{"compound": "aqueous Ga-As scission with H3PO4 as the etching species (Ga(OH)2(H2O)-AsH2 cluster for GaAs)", "system": "6 further explicit waters, etchant at 1 mol/L, a path on which the metal first binds the new group", "method": "PBE0-D3(BJ)/SMD//B3LYP-D4", "remark": "this method missed its lab check; in ωB97M-V/SMD it lies below a neighboring minimum, so is no barrier from that side; the vibrations don't confirm a saddle; includes the metal's uptake of water; the metal may hold too few waters", "Gibbs free energy of TS3 (Ga-As bond cleavage) relative to the separated reactants at 25 °C [kJ mol⁻¹]": -10.9}
{"compound": "reaction of the F⁻ anion with SiH3–GeH3 (model compound for SiGe) that cleaves the Si–Ge linkage in water", "system": "3 further explicit waters, etchant at 1 mol/L, associative path", "method": "PBE0-D3(BJ)/SMD//B3LYP-D4", "remark": "this method missed its lab check; no saddle was found, so a constrained structure stands in for it", "TS3 free energy referenced to the free reactants (Si-O bond making, 25 °C) [kJ mol⁻¹]": 72.9}
{"compound": "Ge–O bond-breaking reaction in aqueous HF2⁻ etching of SiGe oxide, modeled by the Ge(OH)2F-OSiH3 cluster", "system": "3 further explicit waters, etchant at 1 mol/L, associative path", "method": "LC-ωPBE-D3(BJ)/SMD//B3LYP-D4", "remark": "this method missed its lab check; in ωB97M-V/SMD it lies below a neighboring minimum, so is no barrier from that side", "Gibbs free energy of TS3 (H transfer) relative to the separated reactants at 25 °C [kJ mol⁻¹]": 3.3}
{"compound": "aqueous cleavage of the B-N bond of B(OH)2-NHBH2 (a cluster model of boron nitride) by HF2⁻", "system": "3 further explicit waters, etchant at 1 mol/L, associative path", "method": "PBE0-D3(BJ)/SMD//B3LYP-D4", "remark": "this method missed its lab check; in ωB97M-V/SMD it lies below a neighboring minimum, so is no barrier from that side", "Gibbs free energy of TS3 (B-N bond cleavage) relative to the separated reactants at 25 °C [kJ mol⁻¹]": 62.0}